Calculated properties

tetragonal-phase ZrO₂ with space group P42/nmc, in-plane lattice fixed to the polar phase's (011) plane at +1% biaxial strain, most stable orientation of this phase by r2SCAN+rVV10 => CN_eff(Zr) 6.2, mean bond distance of Zr to its bonded neighbours 2.143 angstrom, CN_eff(O) 3.1, mean bond distance of O to its bonded neighbours 2.143 angstrom
gas-phase reaction Ru(hfac)2 + H2O → Ru(OH)(hfac) + Hhfac, hfac: hexafluoroacetylacetonato by r2SCAN-D4//PBE0-D3(BJ) (remark: not checked against measurements; the saddle lies below the separated products; a lower saddle may have been missed; the barrier from the reactants' complex may be much higher) => enthalpy of activation at 298 K (one step, relative to separated reactants) 101.0 kJ/mol
adsorbed O₃ on unpassivated Ge(100) with a p(2×2) buckled-dimer reconstruction, adsorbed without dissociation, 0.78/nm² by r2SCAN+rVV10 (remark: at best metastable, as a reacted form is lower in r2SCAN+rVV10) => d_min(O_ads-Ge_surf) 1.85 angstrom, largest change in O–O bond distance upon adsorption 0.194 angstrom
the reaction CH3CCHCCH2* → CH3CCH* + CH2C* on Al/Rh-terminated RhAl(110) by harmonic transition-state theory on rev-vdW-DF2 (remark: this method missed its lab check on barriers; the barrier may be too low, as DFT didn't follow the whole path) => base-10 logarithm of the forward reaction rate constant in s⁻¹ at 200 °C 0.7, base-10 logarithm of the forward reaction rate constant in s⁻¹ at 300 °C 2.9, base-10 logarithm of the forward reaction rate constant in s⁻¹ at 400 °C 4.5, log10 of the reverse rate constant in s⁻¹ at 300 °C, per site at unit coverages 3.6
amorphous InGaZnO4 of low density (5.53 g/cm³), O atom (bonded to 1 In, 1 Ga and 1 Zn; 3.97 Å from the defect) at an O vacancy holding two H (charge 0; as two H on metals; the missing O was bonded to 2 In and 1 Zn; nearest metals In at 2.0 Å, Zn at 2.1 Å, In at 2.1 Å, Zn at 3.6 Å and Zn at 3.6 Å) by LAK on r2SCAN geometries (remark: such values missed their lab check; a learned potential made the glass) => ¹⁷O QCC (C_Q) 4.88 MHz
amorphous HfO₂ bearing 6.7 OH groups per square nanometer, surface O atom (bonded to 2 H and Hf; donating 2 H bonds to O; 1.3 Å below the adsorbate-free surface's top heavy atom) beside reacted tBuCOOH (split into C5H9O2 (on Hf) and H (on O)), θ = 0.84 nm⁻² by PBEsol ΔSCF on r2SCAN+rVV10 geometries (remark: its lab check passed, but had no case like this; one small patch, and a learned potential made the glass; other products may be lower) => O 1s BE (vs. E_vac of the adsorbate-free surface, one-point calibration to experiment) 538.17 eV, O 1s core-level shift with respect to the substrate line 3.66 eV
surface reaction SiHCl₃_ads → SiHCl₂_ads + Cl_ads on single-crystal Cu(111) by RPBE//rev-vdW-DF2 (remark: not checked against measurements) => reaction energy E_rxn, non-interacting separate adsorbates -0.12 eV
OH/Si(111) at 1 ML coverage (one OH on every topmost Si), etch step (*Si)3Si(OH) + HCl(g) → (*Si)3SiCl + H2O(g) (HCl replacing OH), in-plane cell area of 1.15 nm² by r2SCAN+rVV10 (remark: its k-points omit Γ, so the gap may be too wide) => position of the slab's highest filled level prior to reaction, with the vacuum level set to zero -4.56 eV, pre-reaction lowest unoccupied energy level of the slab with respect to vacuum -3.26 eV, top of the slab's occupied states relative to vacuum at the end of the step, with any evolved gas removed -4.80 eV, vacuum-referenced energy of the slab's lowest unoccupied state after reaction and desorption of any volatile product -3.49 eV